Computed values

a 5-layer stack of InSe in AbbA BccB AbbA BccB CaaC stacking (bottom-up stacking notation, uppercase anions) was studied in DFT (LDA) (remark: not checked against measurements; the LDA lacks long-range dispersion), where its interlayer binding energy (per interface) equals 10.19 meV/Å².